{"compound": "SiO2 on the polar faces of 4H-SiC (model 4)", "system": "regular C-C bond (charge +2; 1.2 Å into the 4H-SiC from the interface at the Si face (0001) of 4H-SiC; nearest its centre are C at 0.8 Å, C at 0.8 Å and C at 2.0 Å) in a stack", "method": "PBEsol on HSE06 geometries", "remark": "atoms' shifts narrowly missed their lab check; one small model of the interface; a bond of the stack has broken", "initial-state C 1s binding energy shift due to the defect, for a single atom 2.8 Å from the defect centre [eV]": 0.86, "initial-state Si 2p binding energy shift due to the defect, for a single atom 3.0 Å from the defect centre [eV]": 1.08, "initial-state contribution to the defect-induced Si 2p binding-energy shift ΔEB of an individual atom 3.1 Å from the defect center (algebraically 3rd highest of 3 distinct shifts at that distance) [eV]": 0.88, "defect-induced initial-state Si 2p binding-energy shift for one atom 3.1 Å from the defect center (2nd highest value among 3 site types at that distance) [eV]": 0.98, "initial-state ΔBE(Si 2p) due to the defect (single atom, highest ΔBE of 3 site types 3.1 Å from defect center) [eV]": 1.08, "initial-state O 1s binding energy shift due to the defect, for a single atom 3.2 Å from the defect centre [eV]": 3.14}